Calculated properties

TaNb4C4 (Cm), neutral C vacancy, C-rich by r2SCAN → ΔE_f 1.30 eV